Calculated properties

compound	case	theory	remark	harmonic wavenumber (intensity-weighted mean) [cm-1]	harmonic wavenumber with D in place of H [cm-1]
SiO2(101) (α-cristobalite, 4.9 single silanols/nm²)	band of the umbrella of CH3 bonded to Si (3 modes per cell) at the reacting site before the step O-SiMe3* + WF6 → O-WF5* + SiMe3F (earlier: SiMe3(NMe2) binds at O-H and loses NMe2 as HNMe2), simulation cell of 1.6 nm²	r2SCAN+rVV10	such values missed their lab check in r2SCAN+rVV10	1272	1013